{"formula": "baddeleyite-type hafnium oxide", "case": "La–F defect pair (La(Hf)–F(O)), charge -2, on the O site with 3 Hf at 2.04 to 2.14 Å, atom: Hf with 1 F at 2.07 Å and 6 O at 2.11 to 2.29 Å, 2.1 Å from the defect", "xc": "r2SCAN ΔSCF", "remark": "such values missed their lab check, which had only other elements; the frozen core may make Hf's shifts 10 to 20% too large", "Hf 4f XPS chemical shift relative to the defect-free host [eV]": -1.36, "initial-state Hf 4f binding-energy shift with respect to the pristine crystal [eV]": -0.56, "final-state contribution to the Hf 4f core-level shift relative to the perfect crystal [eV]": -0.80}
{"formula": "orthorhombic Hf0.5Zr0.5O2(100) on amorphous SiO2", "case": "Hf atom (bonded to 6 O at 2.02 to 2.16 Å; 2.4 Å from the defect's centre; 3.9 Å into the orthorhombic Hf0.5Zr0.5O2 from the interface) at an O vacancy (charge +2; 4.5 Å into the orthorhombic Hf0.5Zr0.5O2 from the interface) in a stack", "xc": "HSE06 ΔSCF", "remark": "atoms' shifts narrowly missed their lab check; one small model of the interface; the alloy is an ordered stand-in; includes a wider rearrangement of the stack; the frozen core made Hf's shifts 21% too large in test molecules", "Hf 4f core-level shift vs. the average line in pristine orthorhombic Hf0.5Zr0.5O2 [eV]": 0.34}